Si-O bond-breaking step in wet etching of SiO2 (modeled by the SiF3-OSiH3 cluster) by liquid water, associative pathway in pure water, 2 extra explicit H2O | PBE0-D3(BJ)/SMD//B3LYP-D4 (remark: this method missed its lab check) | complexation free energy at 25 °C (reactant complex minus separated reactants) 23.4 kJ mol⁻¹ | ΔG of the first intermediate (adduct) vs. separated reactants at 25 °C 8.3 kJ mol⁻¹ | ΔG of TS2 vs. separated reactants (H transfer, 25 °C) 28.3 kJ mol⁻¹ | Gibbs free energy of the second intermediate (adduct) relative to the separated reactants at 25 °C 13.8 kJ mol⁻¹ | ΔG(separated reactants → H-transfer TS3) at 25 °C 25.1 kJ mol⁻¹ | G(INT3, adduct) − G(separated reactants) at 25 °C 26.7 kJ mol⁻¹
Si–H hydrolysis step for Si(SiH3)2F-H in water, facilitated by NH3 (silicon cluster model), plus 3 explicit H2O, etchant conc. 1 M, proceeding associatively | PBE0-D3(BJ)/SMD//B3LYP-D4 (remark: this method missed its lab check) | complexation free energy at 25 °C (reactant complex minus separated reactants) 22.8 kJ mol⁻¹ | ΔG‡(TS1) vs. separated reactants (Si–O formation + H transfer, 25 °C) 22.7 kJ mol⁻¹ | Gibbs free energy of the intermediate (adduct) relative to the separated reactants at 25 °C 17.3 kJ mol⁻¹ | free energy of the second transition state (Si–H bond breaking and hydrogen transfer) with respect to the isolated reactants at 25 °C 42.8 kJ mol⁻¹ | relative free energy of the product complex (PC) at 25 °C, with the sum of the isolated reactants set to zero -61.4 kJ mol⁻¹
breaking of the silicon-silicon bond in Si(OH)3-SiF3 (a molecular model of silicon) by the OH⁻ ion in water, plus 3 explicit H2O, etchant conc. 1 M, proceeding associatively | LC-ωPBE-D3(BJ)/SMD//B3LYP-D4 (remark: this method missed its lab check) | complexation free energy at 25 °C (reactant complex minus separated reactants) -27.7 kJ mol⁻¹ | Gibbs free energy of the first transition state (Si-O bond formation and 2 H transfers) relative to the separated reactants at 25 °C 27.7 kJ mol⁻¹ | ΔG of the first intermediate (adduct) vs. separated reactants at 25 °C -25.5 kJ mol⁻¹ | relative Gibbs energy of TS2 (Si-Si cleavage, 25 °C, separated reactants = 0) -2.0 kJ mol⁻¹ | second-intermediate free energy referenced to the free reactants (bond broken, entering group bonded to the centre, 25 °C) -47.7 kJ mol⁻¹ | ΔG(INT3) vs. separated reactants (bond broken, new group on the center, 25 °C) 14.4 kJ mol⁻¹
HF2⁻-induced splitting of the Ti–O bond in a water-solvated titanium silicate cluster (Ti(OH)3-OSi(OH)3), microsolvated by 3 extra waters, 1 mol/L etchant, metal binds the entering ligand first | LC-ωPBE-D3(BJ)/SMD//B3LYP-D4 (remark: this method missed its lab check; includes the metal's uptake of water; the metal may hold too few waters; forms with a further bridge, which can be much lower, were left out) | complexation free energy at 25 °C (reactant complex minus separated reactants) -4.3 kJ mol⁻¹ | Gibbs energy of the Ti–F bond-forming transition state (TS2) at 25 °C measured from the reactants at infinite separation -18.3 kJ mol⁻¹ | ΔG(separated reactants → H-transfer TS3) at 25 °C -29.8 kJ mol⁻¹
Zn-O bond cleavage in Zn(OH)(H2O)2-OIn(OH)2(H2O) (a cluster model for In, Ga, Zn or Sn oxides such as IGZO or ITO) by aqueous HCl, 3 more waters included explicitly, 1 mol dm⁻³ etchant with its components already associated, metal first takes up the new ligand | ωB97M-V/C-PCM//B3LYP-D4 (remark: this method missed its lab check; includes the metal's uptake of water; the metal may hold too few waters; forms with a further bridge, which can be much lower, were left out) | complexation free energy at 25 °C (reactant complex minus separated reactants) -97.4 kJ mol⁻¹ | relative Gibbs energy of TS1 (Zn-Cl formation, 25 °C, separated reactants taken as zero) -84.5 kJ mol⁻¹ | free energy at 25 °C of the intermediate with the bond unbroken and a new non-aqua ligand on the metal centre, relative to the isolated reactants -123.0 kJ mol⁻¹ | relative Gibbs free energy of transition state 2 vs. separated reactants, Zn–O bond forming and Zn–O bond breaking, at 25 °C -82.9 kJ mol⁻¹ | relative free energy of the product complex (PC) at 25 °C, with the sum of the isolated reactants set to zero -104.9 kJ mol⁻¹
acetic acid-induced In–O scission in In(OH)2(H2O)-OIn(OH)2(H2O) (a cluster mimicking In2O3) in aqueous medium, microsolvated by 3 extra waters, 1 mol/L etchant, metal binds the entering ligand first | PBE0-D3(BJ)/SMD//B3LYP-D4 (remark: this method missed its lab check; includes the metal's uptake of water; the metal may hold too few waters; forms with a further bridge, which can be much lower, were left out) | complexation free energy at 25 °C (reactant complex minus separated reactants) -59.6 kJ mol⁻¹ | ΔG for forming the first intermediate, with the bond unbroken and a new non-water ligand on the metal, from the separate reactants at 25 °C -77.7 kJ mol⁻¹ | Gibbs energy of the In–O bond-forming transition state (TS2) at 25 °C measured from the reactants at infinite separation -48.5 kJ mol⁻¹ | ΔG of the second intermediate vs. separated reactants (bond intact, new ligand other than H2O on the metal, 25 °C) -80.0 kJ mol⁻¹ | ΔG‡ for In-O bond cleavage via TS3 measured from the separated reactants at 25 °C -44.1 kJ mol⁻¹